Q: What does LC-ωPBE give for a dangling bond of O3≡Si• type near the Si(110)/SiO2 interface (4.3 Å into the amorphous SiO2 from interface 2, total charge 0, reaction: Si• + NH3 → Si-NH2 + H) (remark: one path at one site in one model; the bonds that change differ from those named; an end point may not be fully relaxed; not checked against measurements)?
A: The reverse activation energy is 0.50 eV.